DFT results

We ran DFT-r2SCAN on LaYW$_2$C$_3$ in Cm and found that its density of states at the Fermi level is 0.25 per eV per atom. When KTcP in P4/nmm is calculated with r²SCAN+rVV10, the density of states at the Fermi level is 0.67 per eV per atom. We ran DFT-r2SCAN on Y$_2$Ni$_7$P$_4$ in Pmn2$_1$ and found that its density of states at the Fermi level is 0.54 per eV per atom. When WFePd14 in P4/mmm is calculated with DFT-r2SCAN, the density of states at the Fermi level is 0.89 per eV per atom. When Sc2Cu2Ga in P4/mbm is calculated with DFT-r2SCAN, the density of states at the Fermi level is 0.70 per eV per atom. We ran r²SCAN+rVV10 on Y8Si3AsTe4 in R-3m and found that its density of states at the Fermi level is 0.17 per eV per atom. We ran DFT-r2SCAN on Sr$_3$Au$_4$Si$_2$ in C2/m and found that its density of states at the Fermi level is 0.42 per eV per atom. We ran DFT-r2SCAN on Ba$_2$GaF$_8$ in P$\bar{1}$ and found that its density of states at the Fermi level is 0.61 per eV per atom.